MgHgZn2S4 (space group P3m1) by GGA-PBEsol (remark: doubtful: it includes the strain energy of another functional's geometry) -> ΔEf -0.8 eV per atom
S6 Si1 Zn4 (space group Cc) by r²SCAN (remark: doubtful: it includes the strain energy of another functional's geometry) -> ΔEf -0.9 eV per atom